Simulation summary

compound & symmetry & case & functional & remark & result \\
\hline
wz-AlN with a cation-site Y concentration of 16.7% & - & (0001) growth plane, +2% biaxial strain, disorder represented by a single quasi-random Al$_{40}$Y$_8$N$_{48}$ supercell & DFT-PBEsol & the same calculation in HSE06 missed its lab check & computed band gap E$_g$ (counting any defect levels) 3.10 eV \\
fifth transition state in the aqueous cleavage of the Si-N bond of Si(OSiH3)(NH2)2-NHSiH3 (a cluster model of silicon oxynitride) by H3PO4 & - & 3 further explicit waters, etchant at 1 mol/L, associative path; at this point: Si-N breaks & ωB97M-V/SMD//B3LYP-D4 & - & bond order (Wiberg) of the Si–N linkage to the departing fragment 0.05; IAO charge on the central Si atom 1.82 e; IAO charge on the leaving N -1.03 e \\
a-In–Ga–Zn–O with cation ratio In:Ga:Zn = 5:1:3 & - & O atom (of a hydroxyl; neighbours Zn at 2.25 Å (which has 5 O), In at 2.33 Å (6 O), In at 2.48 Å (5 O); H at 0.969 Å; 0.97 Å from the defect) at interstitial H (charge +1; as a hydroxyl; nearest metals Zn at 2.6 Å, In at 2.8 Å, Zn at 2.8 Å, In at 2.9 Å and Ga at 3.0 Å), 1 eV broadening applied, energy calibrant: measured ZnO peak & LAK with a full core hole on r²SCAN geometries & such values missed their lab check; a learned potential made the glass; includes a lasting rearrangement of the glass & photon energy at which the O K-edge absorption cross section first reaches 0.25 Mb 532.74 eV; center of mass of the O K-edge XAS spectrum between 528 and 548 eV 538.91 eV; X-ray absorption peak energy E$_p$ (O K edge, 1st of 3 peaks) 534.7 eV; energy of the 2nd of 3 maxima in the oxygen K-edge X-ray absorption spectrum 538.3 eV; photon energy at the 3rd of 3 O K-edge absorption maxima 544.4 eV \\
Al$_3$Sc & Pm-3m & bound I–vacancy pair, with the vacancy on the Sc site,, 3 Sc and 9 Al neighbouring I, after migration of one Al from its own sublattice to that of Sc & PBEsol on rescaled r²SCAN geometries & not checked against measurements; the small cell strains the interstitial, raising its energy & binding energy of interstitial iodine to the vacancy excluding ZPE (positive for attraction) 2.84 eV; energy released when the vacancy captures an interstitial I atom (positive if exothermic, with r²SCAN zero-point correction) 2.84 eV \\
gaseous BiBr2 & - & name: bismuth dibromide & binary-encounter-Bethe (BEB) theory on Hartree-Fock orbitals with an ωB97M-V threshold & not checked against measurements & k$_{iz}$ (Maxwellian, T$_e$ = 2 eV) 6.3e-16 m³/s; k$_{iz}$ (Maxwellian, T$_e$ = 3 eV) 4.5e-15 m³/s; k$_{iz}$ (Maxwellian, T$_e$ = 5 eV) 2.5e-14 m³/s; k$_{iz}$ (Maxwellian, T$_e$ = 10 eV) 1.1e-13 m³/s \\
uncovered (111) face of CoSi$_2$ with a terminal silicon–cobalt–silicon trilayer & - & surface Co atom (bonded to 7 Si, and to P of the adsorbate; 0.4 Å below the adsorbate-free surface's top heavy atom) beside intact adsorbed PH3, adsorption density 0.91 nm⁻² & RPBE ΔSCF on r²SCAN+rVV10 geometries & its lab check passed, but had no case like this; its calibration, in a metal, may not carry over & Co 2p3/2 BE (vs. E$_F$, one-point calibration to experiment) 778.65 eV \\
Ir & Fm-3m & O migration by the interstitial mechanism, at the highest saddle for diffusion in three dimensions, O next to 6 Ir & DFT-r2SCAN & - & QTAIM atomic charge q(O) -0.89 e; volume of the O atom's Bader basin 6.8 Å^3 \\
gas-phase reaction MgI2 + NH3 → MgI(NH2) + HI & - & - & ωB97M-V//PBE0-D3(BJ) & not checked against measurements & ΔH(298 K) of reaction 133.7 kJ/mol; Gibbs free energy change of the reaction at 298 K and 1 bar 129 kJ/mol; Gibbs free energy change of the reaction at 500 K and 1 bar 124 kJ/mol; Gibbs free energy change of the reaction at 700 K and 1 bar 119 kJ/mol \\
adsorbed GeCl$_4$ on the hydroxylated (-111) surface of monoclinic HfO$_2$, with 2.3 terminal and 2.3 bridging OH groups per nm² & - & coverage 0.76 per nm², reacted: split into GeCl3 (on Hf and O) and Cl (on Hf), 1 Ge-Cl bond opened & rev-vdW-DF2//r²SCAN+rVV10 & not checked against measurements; other products may be lower & reactive adsorption energy relative to the gas-phase molecule (negative = exothermic) -1.49 eV \\
pristine Ru(0001) & - & reaction Ru(EtCp)2 → C14H17Ru* + H* (by C-H scission; Ru(EtCp)2 = bis(ethylcyclopentadienyl)ruthenium) at a full inhibitor layer of chlorotrimethylsilane (bound by SiMe3Cl → SiC3H8Cl* + ½ H2; 1.9 per nm²), 1.57 nm² of surface per supercell & r²SCAN+rVV10 & not checked against measurements; an unconfirmed saddle; other bonds change too; the inhibitors move aside, over an unknown barrier & transition-state energy relative to the separated reactants -1.83 eV; inhibitor-induced shift in transition-state energy (inhibited minus uninhibited surface, each at its best site) 0.46 eV \\
Ge-H bond cleavage in Ge(SiH$_3$)$_2$F-H (SiGe cluster model) by aqueous HF & - & explicit solvation by 3 further H2O, 1 mol dm⁻³ etchant, by an associative mechanism & ωB97M-V/C-PCM//B3LYP-D4 & this method missed its lab check; the change with temperature is unreliable; ωB97M-V's barriers for Ge and SiGe are far above those from measured etch rates & common logarithm of the transition-state theory (TST) rate per bond per second in 1 molar etchant at 80 °C -7.7 \\
Al(CH3CH(CH2)CH3)2(acac) adsorbed on Al-terminated θ-CuAl2(001) & - & acac: acetylacetonate & detailed balance with unit sticking on optB88-vdW//rev-vdW-DF2 & the same calculation in rev-vdW-DF2 missed its lab check on binding energies & desorption rate constant at 200 °C, log10(k/s⁻¹) -3.1; desorption rate constant at 300 °C, log10(k/s⁻¹) 1.1; desorption rate constant at 400 °C, log10(k/s⁻¹) 4.1 \\
Pbcn-phase HfO$_2$:W (W on 12.5% of cation sites) with compensating cation vacancies on 6.25% of cation sites & - & zero pressure, one Hf$_{26}$W$_4$O$_{64}$ SQS & DFT-PBEsol & not checked against measurements & computed band gap E$_g$ (counting any defect levels) 3.11 eV \\
m-phase HfO$_2$ (P21/c), Si dopant at 6.25% of cation sites, non-charge-compensated O vacancies at 3.12% of O sites & - & zero pressure, one Hf$_{30}$Si$_2$O$_{62}$ SQS & DFT-HSE06 & not checked against measurements & mean static dielectric constant at fixed strain 16.7; tr(ε$_∞$)/3 4.36; smallest principal component of the clamped static dielectric tensor 14.7; intermediate principal static κ at fixed strain 16.7; greatest principal value of the static relative permittivity tensor at zero strain change 18.8 \\
Rh & Fm-3m & Ni on Rh's site & r²SCAN + defect scattering theory & it's magnetic in only some functionals & residual resistivity per atomic percent in the dilute limit 1.42 μΩ cm per at.% \\
antipolar orthorhombic (Pbca) Hf0.5Zr0.5O2 with Al on 6.25% of the cation sites and compensating vacancies on 1.56% of the O sites & - & clamped to the polar phase's (001) plane at +3% biaxial strain, in its own lowest orientation, one quasi-random Hf15Zr15Al2O63 cell & r²SCAN+rVV10 & - & effective coordination number (ECN) of Al 4.7; d$_{mean}$(Al), bond length 1.920 Å; effective coordination number (ECN) of Hf 6.8; d$_{mean}$(Hf), bond length 2.152 Å; effective coordination number (ECN) of Zr 6.5; d$_{mean}$(Zr), bond length 2.159 Å \\
BaAl$_2$Si$_2$ & I4/mmm & r2SCAN-relaxed structure & HSE06 + Boltzmann transport with a constant mean free path & not checked against measurements & Δρ$_⊥$/ρ$_0$ (orbital, averaged over three axes, Bλ = 100 T·nm) 1.5 %; Δρ$_⊥$/ρ$_0$ (orbital, averaged over three axes, Bλ = 1000 T·nm) 59 %; orbital Δρ/ρ (B ∥ I, three-axis average, Bℓ = 100 T nm) 0.19 %; orbital Δρ/ρ (B ∥ I, three-axis average, Bℓ = 1000 T nm) 4.3 % \\
reaction IF$_3$(g) + e⁻ → IF$_2$⁻(g) + F(g) & - & - & r²SCAN-D4//ωB97X-D3(BJ) & not checked against measurements & 0 K thermochemical threshold energy -0.87 eV \\
the gas-phase dissociative electron attachment e⁻ + MnBr(CO) → MnBr⁻ + CO & - & - & r²SCAN-D4//ωB97X-D3(BJ) & not checked against measurements & 0 K thermochemical threshold energy -0.21 eV \\
the gas-phase reaction Mg(NEt2)2 + NH3 → Mg(NH2)(NEt2) + HNEt2 & - & - & CCSD(T)//PBE0-D3(BJ) & not checked against measurements & ΔH(298 K) of reaction 5.3 kJ/mol \\
reaction SiF$_3$(OSiH$_3$)(g) + e⁻ → SiF$_2$(OSiH$_3$)(g) + F⁻(g) & - & - & B2GP-PLYP-D3(BJ)//ωB97X-D3(BJ) & not checked against measurements & 0 K thermochemical threshold energy 3.63 eV \\
I atom transfer from adsorbed MoOI$_3$ to the Si-terminated Mo$_3$Si(110) surface, leaving MoOI$_2$* & - & - & rev-vdW-DF2 & this method puts whole depositions too far uphill & reaction energy with each species adsorbed separately -0.27 eV \\
surface reaction SiIN(C(CH$_3$)(NCH(CH$_3$)$_2$))(CH(CH$_3$)$_2$)(ads) → iPr-AMD(ads) + SiI(ads) on δ-Ni$_2$Si(100) with Ni termination (lattice parameters b < a < c) & - & iPr-amd: N,N'-diisopropylacetamidinate & harmonic transition-state theory on RPBE//rev-vdW-DF2 & the surface itself rearranges; the barrier may be too low, as DFT didn't follow the whole path & log10 k$_{fwd}$ (s⁻¹) at 200 °C 3.7; log10 k$_{fwd}$ (s⁻¹) at 300 °C 5.2; log10 k$_{fwd}$ (s⁻¹) at 400 °C 6.2 \\
gas-phase reaction ScCp3 + NH3 → ScCp2(NH2) + CpH & - & - & ωB97M(2)//PBE0-D3(BJ) & not checked against measurements; the barrier from the reactants' complex may be much higher & Δ‡H (one step, 298 K, from separated reactants) 32.4 kJ/mol \\
an O vacancy in amorphous In-Ga oxide (In:Ga = 3:1) & - & 180-atom sample no. 6 & DD-PBE0 + transition-state theory with r²SCAN prefactors & a learned potential made the glass; not checked against measurements; corrected for the glass's own relaxation & diffusion activation energy of the defect (charge state +2, 100–400 °C) 1.29 eV; base-10 logarithm of the diffusivity prefactor D$_0$ in cm²/s in the +2 charge state, 100–400 °C -0.7 \\
bulk Cu & Fm-3m & etch reaction Cu(s) + H(Me2amd)(g) → Cu(Me2amd)(g) + 0.5 H2(g) (Me2amd = N,N'-dimethylacetamidinate) & r²SCAN+rVV10 & - & overall energy of reaction per atom etched 3.38 eV \\
SiO2 on Si(001) & - & Si atom (bonded to 3 O at 1.61 to 1.64 Å and 1 N at 1.71 Å; bonded to the added N; 3.2 Å into the amorphous SiO2 from the interface) at a Si dangling bond (backed by three O) with added NH2 (charge 0; 2.7 Å into the amorphous SiO2 from the interface) in a stack & PBEsol ΔSCF on HSE06 geometries & atoms' shifts narrowly missed their lab check; one small model of the interface; the frozen core made Si's shifts 12% too large in test molecules & Si 2p core-level shift (CLS) referenced to the same atom in the defect-free cell 0.24 eV; ΔE$_B$^initial(Si 2p) vs. the same atom without the defect 0.25 eV; screening part of the defect-induced Si 2p core-level shift (same atom, with vs. without the defect) -0.01 eV \\
a free-standing (-111) film of 6 cation layers cut from monoclinic (P21/c) HfO2 & - & bare, doped with 1 Ca for Hf and 1 O vacancy per 44 Å² cell, dopants in the middle layers & r²SCAN+rVV10 & not checked against measurements & ECN_av(Ca) 5.9; average bond length d$_{avg}$ at the Ca site 2.279 Å; average net Bader charge per Ca atom 1.58 e; minimum Ca–oxygen vacancy separation 1.95 Å; average change in host bond vectors far from the dopant sites 0.04 Å \\
As2Se3 & C2/m & Sn on As's site, on the 4i site with 6 Se neighbours at a mean 2.68 Å & r²SCAN+rVV10 & - & shortest Sn–Se bond length, q = +1 2.67 Å; Sn dopant offset from the lattice site at q = +1 0.05 Å; shortest Sn–Se bond length, q = 0 2.70 Å; Sn dopant offset from the lattice site at q = 0 0.05 Å \\
LiPd$_2$Sn & Fm-3m & - & r²SCAN + Boltzmann transport & this method missed its lab check; the phonons aren't converged; the lattice has imaginary phonons at 295 K in one or more functionals & electron mean free path at 295 K, ρλ/ρ$_{ph}$ 9.14 nm; current-weighted mean electron scattering length λ$_{mfp}$ at 295 K 11.6 nm \\
amorphous In-Ga-Zn oxide (In:Ga:Zn = 3:1:2) & - & In atom (bonded to 6 O; 2.60 Å from the defect) at interstitial H (charge -1; as a hydroxyl; nearest metals Zn at 2.2 Å, In at 2.4 Å, In at 2.6 Å, In at 2.7 Å and Ga at 3.0 Å) & DFT-r2SCAN & such values missed their lab check, which had only other elements; a learned potential made the glass; metals trap two of the electrons, and in HSE06 such forms are almost never as stable as charge +1 & indium-115 quadrupolar coupling C_Q -217 MHz; η$_Q$ 0.48 \\
gas-phase dissociative electron attachment e⁻ + In(acac) → In⁻ + acac & - & acac: acetylacetonato & B2GP-PLYP-D3(BJ)//ωB97X-D3(BJ) & not checked against measurements; an atom's spin-orbit lowering may be too small & 0 K thermochemical threshold energy 3.80 eV \\